[ωB97M-V//PBE0-D3(BJ)] gas-phase reaction [GaEt3]2 → 2 GaEt3 (remark: the dimer is a loose pair): Δ_dissH(298 K) = 28.1 kJ mol⁻¹, free energy change ΔG for the reaction at 298 K, 1 bar = -30 kJ mol⁻¹, free energy change ΔG for the reaction at 500 K, 1 bar = -69 kJ mol⁻¹, free energy change ΔG for the reaction at 700 K, 1 bar = -107 kJ mol⁻¹
[ωB97M(2)//PBE0-D3(BJ)] the gas-phase reaction [Hf(NMe2)4]2 → 2 Hf(NMe2)4 (remark: not checked against measurements): Δ_dissH(298 K) = 80.8 kJ mol⁻¹
[CCSD(T)//PBE0-D3(BJ)] gas-phase reaction [GaMe2(SH)]2 → 2 GaMe2(SH) (remark: not checked against measurements): Δ_dissH(298 K) = 121.2 kJ mol⁻¹
[CCSD(T)//PBE0-D3(BJ)] the gas-phase reaction [GaH2(NMe2)]2 → 2 GaH2(NMe2) (remark: not checked against measurements): Δ_dissH(298 K) = 195.6 kJ mol⁻¹
[ωB97M(2)//PBE0-D3(BJ)] the gas-phase reaction [CaI2]2 → 2 CaI2 (remark: not checked against measurements): Δ_dissH(298 K) = 194.8 kJ mol⁻¹
[ωB97M-V//PBE0-D3(BJ)] gas-phase reaction [AlH2Me]2 → 2 AlH2Me (remark: not checked against measurements): Δ_dissH(298 K) = 140.3 kJ mol⁻¹, free energy change ΔG for the reaction at 298 K, 1 bar = 93 kJ mol⁻¹, free energy change ΔG for the reaction at 500 K, 1 bar = 60 kJ mol⁻¹, free energy change ΔG for the reaction at 700 K, 1 bar = 29 kJ mol⁻¹
[ωB97M(2)//PBE0-D3(BJ)] gas-phase reaction [Mg(NMe2)2]2 → 2 Mg(NMe2)2 (remark: not checked against measurements): Δ_dissH(298 K) = 253.5 kJ mol⁻¹
[PBE0-D3(BJ)] gas-phase reaction [AlEt3]2 → 2 AlEt3: Δ_dissH(298 K) = 103.6 kJ mol⁻¹, reaction entropy at 298 K and 1 bar = 221 J/(mol K)
[ωB97M-V//PBE0-D3(BJ)] the gas-phase reaction [Li(OH)]2 → 2 Li(OH) (remark: not checked against measurements): Δ_dissH(298 K) = 254.2 kJ mol⁻¹, free energy change ΔG for the reaction at 298 K, 1 bar = 212 kJ mol⁻¹, free energy change ΔG for the reaction at 500 K, 1 bar = 183 kJ mol⁻¹, free energy change ΔG for the reaction at 700 K, 1 bar = 155 kJ mol⁻¹
[PBE0-D3(BJ)] gas-phase reaction Cu2I2 → 2 CuI (remark: not checked against measurements): enthalpy change of dissociation at 298 K = 227.4 kJ mol⁻¹, reaction entropy at 298 K and 1 bar = 144 J/(mol K)
[r2SCAN-D4//PBE0-D3(BJ)] gas-phase reaction [In(NEt2)]2 → 2 In(NEt2) (remark: not checked against measurements): Δ_dissH(298 K) = 102.6 kJ mol⁻¹
[ωB97M-V//PBE0-D3(BJ)] gas-phase reaction [Hf(NH2)4]2 → 2 Hf(NH2)4 (remark: not checked against measurements): Δ_dissH(298 K) = 163.8 kJ mol⁻¹, free energy change ΔG for the reaction at 298 K, 1 bar = 97 kJ mol⁻¹, free energy change ΔG for the reaction at 500 K, 1 bar = 50 kJ mol⁻¹, free energy change ΔG for the reaction at 700 K, 1 bar = 4 kJ mol⁻¹
[r2SCAN-D4//PBE0-D3(BJ)] gas-phase reaction [CuCl]2 → 2 CuCl (remark: not checked against measurements): Δ_dissH(298 K) = 226.5 kJ mol⁻¹
[r2SCAN-D4//PBE0-D3(BJ)] gas-phase reaction [Sc(NH2)3]2 → 2 Sc(NH2)3 (remark: not checked against measurements): Δ_dissH(298 K) = 245.1 kJ mol⁻¹
[CCSD(T)//PBE0-D3(BJ)] gas-phase reaction [ZnCl(OH)]2 → 2 ZnCl(OH) (remark: not checked against measurements): Δ_dissH(298 K) = 188.1 kJ mol⁻¹
[ωB97M(2)//PBE0-D3(BJ)] gas-phase reaction [B(OEt)3]2 → 2 B(OEt)3 (remark: not checked against measurements; the dimer is a loose pair): Δ_dissH(298 K) = 28.3 kJ mol⁻¹